Calculated properties

| Compound | Symmetry | System | Functional | Remark | Result |
|---|---|---|---|---|---|
| silver interstitial in amorphous HfSiO4 | - | energetically preferred site of each cell, arithmetic mean over cells | DFT-r2SCAN | not checked against measurements; a learned potential made the glass | (2+/+) CTL above the VBM 0.09 eV; (+/−) CTL above the VBM 3.52 eV |
| 4H-silicon carbide | P63mc | carbon–silicon divacancy (VC–VSi), global-minimum configuration found for each charge state | DFT-HSE06 | the spin is unsure; its two charges lie on unlike sites or axes; not checked against measurements | (+/0) CTL above the VBM 1.11 eV; d(ET − EV)/dp, +1/0 level -12 meV/GPa; linear pressure coefficient of E_CBM − ε(+1/0) 14 meV/GPa |
| amorphous In-Zn oxide (In:Zn = 1:5) | - | H atom (of a hydroxyl; nearest O at 0.993 and 1.67 Å; its O has Zn at 1.97 Å (which has 4 O), Zn at 2.09 Å (4 O), Zn at 2.22 Å (5 O)) at interstitial H (charge +1; as a hydroxyl; nearest metals Zn at 2.3 Å, Zn at 2.4 Å, Zn at 2.5 Å, Zn at 2.5 Å and Zn at 2.8 Å) | HSE06 on r2SCAN geometries | such values missed their lab check, which had only other elements; a learned potential made the glass | ²H quadrupolar coupling constant (C_Q) 0.209 MHz; EFG asymmetry parameter η 0.06 |
| Zr(CH3)I3* → ZrI3* + CH3* on aluminum-terminated D0₂₃-phase ZrAl3(110) | - | - | rev-vdW-DF2 | - | Zr-C separation at the saddle point for the dissociating bond 3.89 angstrom; modulus of the imaginary harmonic frequency of the transition structure on a rigid slab 8 cm-1; q_ads(TS), net Bader charge -1.26 e; ZPE correction to Ea,fwd -0.01 eV |
| vapor-phase protolysis SnCl2 + (CH3)3CNH2 -> Sn((CH3)3CNH)Cl + HCl | - | - | ωB97X-D3(BJ) | - | length of the newly formed Sn–N bond in the first product 2.00 angstrom; Sn–N Mayer bond order in the first product (new bond) 1.07; Sn Hirshfeld charge (first product) 0.39 e; r(H–Cl) for the bond formed in the second product 1.28 angstrom; second-product Mayer bond order for the newly created H–Cl bond 0.99 |
| hydroxylated monoclinic HfO2(-111), with 2.3 terminal OH and 2.3 bridging OH per nm² | - | C atom (bonded to 3 H and O; C-O 1.43 Å; one of 3 alike) of intact adsorbed Ti(OMe)4, coverage 0.76 per nm² | HSE06 ΔSCF on r2SCAN+rVV10 geometries | its lab check passed, but had no case like this; a bond of the surface opens | BE(C 1s) relative to E_vac of the surface prior to adsorption (single-line experimental calibration) 291.89 eV |
| HZO | Pc | Rh atom occupying a Hf lattice site (RhHf), polar orthorhombic phase, Hf and Zr in alternate (001) planes, charge 0, spin 1/2, about C1 symmetry, nucleus: O with 1 Rh at 2.07 Å, 2 Zr at 2.13 to 2.25 Å and 1 Hf at 2.35 Å, 2.07 Å from the atom with the most spin | r2SCAN on HSE06 geometries | in a test radical the isotropic part was over 25% off the all-electron value | a_iso(¹⁷O) -29.7 MHz; axial component of the ¹⁷O hyperfine tensor, (A∥ − A_iso)/2 -16.6 MHz |
| Ta solute atom at the Σ3 (111) symmetric tilt grain boundary about [1-10] in fcc Ir | - | area per solute atom of 0.77 nm² | DFT-r2SCAN | only its sign was checked against measurements | Rice-Wang change in cleavage work per impurity atom (negative when embrittling), impurity at its minimum-energy site on either cleaved surface -0.33 eV; change in the Griffith work of interfacial separation due to the solute (most stable site on either fracture surface) -0.07 J m-2 |
| amorphous mixed oxide of indium, gallium and zinc in the atomic proportions 3:1:2 | - | O atom (bonded to 2 In and 2 Zn; 3.45 Å from the defect) at an O vacancy (charge +2; the missing O was bonded to 2 In, 1 Ga and 1 Zn; nearest metals In at 1.9 Å, Ga at 2.0 Å, In at 2.6 Å, In at 2.9 Å and Zn at 3.2 Å) | DFT-r2SCAN | such values missed their lab check; a learned potential made the glass; includes a lasting rearrangement of the glass | ¹⁷O NMR quadrupolar coupling parameter C_Q 2.47 MHz; EFG asymmetry parameter η 0.85 |
| isomerization of the cyclic adsorbate cyclo[CCCHCHCHCH]* to ring-opened CCHCHCHCHC* on Pt(111) | - | - | rev-vdW-DF2 | - | transition-state C–C bond length for the bond being broken 1.89 angstrom; modulus of the imaginary harmonic frequency of the transition structure on a rigid slab 243 cm-1; q_ads(TS), net Bader charge -0.20 e; ZPE correction to Ea,fwd -0.10 eV |
| gaseous BHBr2 | - | name: dibromoborane | G0W0@ωB97X-D3(BJ)//ωB97X-D3(BJ) | - | ionization energy of occupied level 1, counted from the highest, degenerate levels grouped 10.9 eV; ionization energy of occupied level 2, counted from the highest, degenerate levels grouped 11.2 eV; ionization energy of occupied level 3, counted from the highest, degenerate levels grouped 12.5 eV; ionization energy of occupied level 4, counted from the highest, degenerate levels grouped 13.8 eV; ionization energy of occupied level 5, counted from the highest, degenerate levels grouped 14.5 eV; ionization energy of occupied level 6, counted from the highest, degenerate levels grouped 17.5 eV |
| As vacancy with extra N near the As-terminated GaAs(001)/Al2O3 interface | - | 0.7 Å deep in GaAs, interface 1, top As-terminated GaAs(001)/Al2O3 interface | TASK | one site in one model; one charge is only metastable; the same calculation in HSE06 missed its lab check | thermodynamic charge transition level ε(+1/0) referenced to the GaAs valence band maximum -0.17 eV |
| InAl3P4 | P-43m | Ta at an interstitial site (Ta_i), alloy with ordered site occupancies | DFT-HSE06 | a lower state may be missing; this method missed its lab check on levels | zero-phonon line for hole capture in charge state +1 1.27 eV; lattice reorganization energy λ (h⁺ capture, initial q = +1) 0.17 eV; average phonon energy for hole capture in charge state +1 38 meV; Huang–Rhys factor S (lower bound, hole capture, q = +1) 4.3; classical hole capture barrier (q = +1) 1.84 eV; emission peak energy for radiative hole capture in charge state +1 1.10 eV |
| Si0.5Ge0.5(100), with OH on each dimer's Si and H on its Ge, on alternate sides of the row | - | band of the antisymmetric deformation of CH3 bonded to Si (6 modes per cell) at the reacting site after the step O-H* + SiMe3(NMe2) → O-SiMe3* + HNMe2, 1.2 nm² cell | DFT-PBEsol | not checked against measurements; one random arrangement of the alloy; the product may have lower forms; rough, from few k-points | IR intensity per cell summed over both in-plane directions 120 km/mol |
| exchange reaction SiHCl2CH3(g) + Al(CH3)3(g) → SiCl2(CH3)2(g) + AlH(CH3)2(g) | - | - | transition-state theory with Eckart tunneling on PBE0-D3(BJ)//ωB97X-D3(BJ) | not checked against measurements | log₁₀ of the second-order rate constant (cm³ molecule⁻¹ s⁻¹) in the infinite-pressure limit at 100 °C -26.0; log₁₀ of the second-order rate constant (cm³ molecule⁻¹ s⁻¹) in the infinite-pressure limit at 200 °C -23.8; log₁₀ of the second-order rate constant (cm³ molecule⁻¹ s⁻¹) in the infinite-pressure limit at 300 °C -22.4; log₁₀ of the second-order rate constant (cm³ molecule⁻¹ s⁻¹) in the infinite-pressure limit at 400 °C -21.4 |
| dissociation of adsorbed CH2CCHCCH to adsorbed CH2CCHCC and H on Sc/Si-terminated ScSi(010) (unit cell with c < a < b) | - | - | harmonic transition-state theory on optB88-vdW//rev-vdW-DF2 | the same calculation in rev-vdW-DF2 missed its lab check on barriers | log10 of the forward rate constant in s⁻¹ at 200 °C -0.5; log10 of the forward rate constant in s⁻¹ at 300 °C 2.0; log10 of the forward rate constant in s⁻¹ at 400 °C 3.8; log₁₀(k_−1/s⁻¹), reverse step, per site with θ = 1 for each reacting adsorbate, T = 300 °C 4.1; log10 of the probability of reaction per surface impingement from the gas at 300 °C 0.0 |
| gaseous Zn(OtBu)2 | - | name: bis(tert-butoxo)zinc | binary-encounter-Bethe (BEB) theory on G0W0 levels//ωB97X-D3(BJ) | not checked against measurements | rate coefficient for ionization by electron impact (Maxwell–Boltzmann distribution, k_BT_e = 2 eV) 5.1e-16 m³/s; rate coefficient for ionization by electron impact (Maxwell–Boltzmann distribution, k_BT_e = 3 eV) 4.6e-15 m³/s; rate coefficient for ionization by electron impact (Maxwell–Boltzmann distribution, k_BT_e = 5 eV) 3.3e-14 m³/s; rate coefficient for ionization by electron impact (Maxwell–Boltzmann distribution, k_BT_e = 10 eV) 1.8e-13 m³/s |
| zincblende aluminum arsenide | - | Be atom occupying an Al lattice site (BeAl), global-minimum configuration found for each charge state | DFT-HSE06 | not checked against measurements | triply degenerate eigenvalue of the elastic dipole tensor (q = -1, EF = Ev, > 0 for dilatation of the crystal) -5.3 eV |
| gaseous VI2 | - | name: vanadium diiodide | binary-encounter-Bethe (BEB) theory on G0W0 levels//ωB97X-D3(BJ) | not checked against measurements | rate coefficient for ionization by electron impact (Maxwell–Boltzmann distribution, k_BT_e = 2 eV) 8e-16 m³/s; rate coefficient for ionization by electron impact (Maxwell–Boltzmann distribution, k_BT_e = 3 eV) 5.8e-15 m³/s; rate coefficient for ionization by electron impact (Maxwell–Boltzmann distribution, k_BT_e = 5 eV) 3.2e-14 m³/s; rate coefficient for ionization by electron impact (Maxwell–Boltzmann distribution, k_BT_e = 10 eV) 1.3e-13 m³/s |
| Si(100)(2×1) with 0.5 ML OH and 0.5 ML H paired on each dimer, with OH confined to one side of the row | - | surface O atom (bonded to H and Si, and to Ga of the adsorbate; donating an H bond to O; 0.1 Å below the adsorbate-free surface's top heavy atom) beside intact adsorbed GaCl3, adsorbed at a surface density of 0.85 × 10¹⁴ per cm² | r2SCAN+rVV10 | the surface is metastable, as it has a lower form | bond distance R(O–H) 0.99 angstrom; bond distance R(O–Si) 1.74 angstrom; d(O–Ga_ads) 1.95 angstrom; d(H···O) of the donated H-bond 1.84 angstrom |
| bare Ru(0001) | - | band of the bend of CH bonded to two C and Ru (the 6th highest in wavenumber of 7 such; 2 modes per cell) at the reacting site after the step aniline → NHPh* + H* (aniline dissociates at a bond to H), 1.0 nm² cell | rev-vdW-DF2 | not checked against measurements; the product may have lower forms | IIR per cell (E ⊥ surface) 0.0 km/mol |
| zircon-type hafnium silicate | - | La atom occupying a Hf lattice site (LaHf), charge +1, spin 1, about C1 symmetry, nucleus: O with 1 Si at 1.65 Å and 1 Hf at 2.09 Å, with the most spin, mean of 2 alike | DFT-HSE06 | the defect's images may have set the spin's place | PAW-sphere p spin population of the atom 0.480 electrons |
| α-quartz germanium dioxide | - | Si atom occupying a Ge lattice site neighboring a Si atom occupying a Ge lattice site (SiGe–SiGe), charge 0, C1 symmetry, local vibrational mode: the highest of 16 | PBEsol at r2SCAN's lattice | its lab check passed, but had no case like this | harm. freq. 1063 cm-1 |
| saddle point for the gas-phase PtHF5 + H2 → PtH2F4 + HF protonolysis reaction | - | triplet channel, reaction step 2 of 2 | ωB97X-D3(BJ) | - | Pt–F distance (bond broken in the reaction) 2.91 angstrom; bond order (Mayer) of the Pt–F bond broken on going from reactants to products 0.10; internuclear distance R(H-H) of the bond that undergoes scission 3.13 angstrom; Mayer BO for the H-H bond that undergoes cleavage 0.00; Pt–H distance (bond formed in the reaction) 2.60 angstrom; Pt-H Mayer bond order (bond formed by the reaction) 0.13 |
| gaseous TaOF2 | - | name: difluorooxotantalum | G0W0@ωB97X-D3(BJ)//ωB97X-D3(BJ) | not checked against measurements | ionization energy of occupied level 7, counted from the highest, degenerate levels grouped 16.7 eV; ionization energy of occupied level 8, counted from the highest, degenerate levels grouped 17.2 eV; ionization energy of occupied level 9, counted from the highest, degenerate levels grouped 28.0 eV; ionization energy of occupied level 10, counted from the highest, degenerate levels grouped 36.6 eV; ionization energy of occupied level 11, counted from the highest, degenerate levels grouped 37.1 eV |
| a-HfO2/a-Al2O3 stack | - | O atom (bonded to 3 Al at 1.77 to 1.81 Å; 2.0 Å from the defect's centre; 3.0 Å into the amorphous Al2O3 from the interface) at an O vacancy (charge +2; 4.2 Å into the amorphous Al2O3 from the interface) in a stack | PBEsol ΔSCF on HSE06 geometries | atoms' shifts narrowly missed their lab check; one small model of the interface; includes a wider rearrangement of the stack | XPS binding-energy shift of O 1s from the same atom's defect-free value 1.34 eV; O 1s core-level shift in the initial-state approximation, with respect to the same atom in the absence of the defect 1.40 eV; final-state contribution to the O 1s core-level shift relative to the same atom without the defect -0.06 eV |
| indium gallium oxide (amorphous, 1 In per 5 Ga) | - | Ga atom (bonded to 5 O; to 4 O without the defect; 3.85 Å from the defect) at an O vacancy (charge 0; the missing O was bonded to 3 Ga; nearest metals Ga at 1.4 Å, Ga at 1.8 Å, Ga at 2.2 Å, Ga at 3.4 Å and Ga at 3.4 Å) | LAK on r2SCAN geometries | such values missed their lab check; a learned potential made the glass | ⁷¹Ga NMR quadrupolar coupling parameter C_Q -22.5 MHz |
| Hf(NMe2)4 adsorbed on β-Si3N4(0001) with 6.0 Cl and 6.0 NH per nm² | - | coverage 0.67 per nm², intact | r2SCAN+rVV10 | - | adsorption-induced deformation energy of the surface 0.00 eV; energy cost of distorting the adsorbate from its free geometry to its adsorbed geometry 0.03 eV; ΔE_int of the deformed adsorbate and slab -0.60 eV; dispersion component of the adsorption energy from the nonlocal correlation functional -0.48 eV |
| gallium zinc oxide (amorphous, 2 Ga per 1 Zn) | - | Zn atom (bonded to 4 O at 1.92 to 2.24 Å), pristine, quenched model 5 | r2SCAN with semicore states | such values missed their lab check; a learned potential made the glass | ⁶⁷Zn C_Q 40.2 MHz |
| amorphous mixed oxide of indium, gallium and zinc in the atomic proportions 2:1:2 | - | O atom (bonded to 3 In and 1 Zn; 2.45 Å from the defect) at an O vacancy with one H 2.1 Å away (charge -1; as H on metal; the missing O was bonded to 3 In and 1 Zn; the metals nearest to the vacant site are Zn at 1.7 Å, In at 1.7 Å, In at 2.1 Å, In at 2.6 Å and Zn at 3.6 Å) | DFT-r2SCAN | such values missed their lab check; a learned potential made the glass; it may ionize in a larger cell; metals trap two of the electrons, and in HSE06 such forms are almost never as stable as charge +1 | ¹⁷O NMR quadrupolar coupling parameter C_Q -2.28 MHz; EFG asymmetry parameter η 0.25 |
| nickel disilicide | Fm-3m | Hf diffusion via vacancies, substituting for Ni, as a complex with a vacant Ni site | optB86b-vdW on r2SCAN geometries | the same calculation in r2SCAN missed its lab check | activation energy of diffusion at a fixed vacancy concentration 1.49 eV |
| subsurface N interstitial at the Si-terminated TaSi2(10-12) surface | - | N coverage 4.9 atoms/nm² (5 per cell), most weakly bound atom at its most stable site 2.15–4.3 Å below the surface, the rest staying adsorbed | rev-vdW-DF2 | - | h_N above the clean-surface top atomic plane -2.67 angstrom; shortest N–Si distance 1.73 angstrom; shortest N–Ta distance 2.06 angstrom; distance from N to its nearest N neighbor in the adlayer 3.16 angstrom; partial charge on N from Bader analysis -2.10 e |